We ran a mean-field microkinetic model on r²SCAN+rVV10//rev-vdW-DF2 (worse than guessing on published processes) on thermal ALD of Pt on Pt(111) from MeCpPtMe3, then N2O (doses: 10 Pa for 2 s then 100 Pa for 10 s, with 5 s purges) (remark: this model missed its lab check; the model has no sink for the precursor's carbon, so any that stays limits growth; self-limited growth, with solid C favoured) and found that its net growth per cycle of platinum at a deposition temperature of 400 °C is 2.1 atoms/nm².